Calculated properties

With DFT-HSE06, we obtain for Pt4Cu3(100) surface [No. 139] (4.1 Å thick layer) (remark: doubtful: it includes the strain energy of another functional's geometry) an E_surf of 1.91 J/m2.
With r²SCAN+SOC, we obtain for the (100) surface of CaAu2Si2 [I4/mmm] (6.5 Å film) (remark: doubtful: it includes the strain energy of another functional's geometry) an E_surf of 1.00 J/m2.
With MS1, we obtain for Ni2CuAl4(010) surface [No. 38] (6.9 Å thick layer) (remark: doubtful: it includes the strain energy of another functional's geometry) an E_surf of 2.04 J/m2.
Calculations on the (100) surface of Pt2Cu13 [P-1] (10.6 Å film) with HISS (remark: doubtful: it includes the strain energy of another functional's geometry) yield an E_surf of 1.56 J/m2.
Calculations on Co2Ag2Cu(001) surface [No. 12] (16.6 Å thick layer) with DFT-HSE06 (remark: doubtful: it includes the strain energy of another functional's geometry) yield an E_surf of 0.97 J/m2.
With DFT-PBEsol, we obtain for Ti6O(010) surface [No. 65] (12.2 Å thick layer) an E_surf of 2.74 J/m2.
With PET-OMAD-S (machine-learned potential), we obtain for BiTeS(010) surface [No. 12] (4.3 Å thick layer) an E_surf of 0.26 J/m2.
With PET-MAD-S 1.6 (machine-learned potential), we obtain for InPS2Se2(100) surface [No. 5] (8.8 Å thick layer) an E_surf of 0.33 J/m2.